Bi2O5Ti in Cmc2_1 / DFT (r2SCAN) / density: 7.30 g/cm³ / energy above competing phases: 13 meV/atom / cohesive energy: 4.98 eV/atom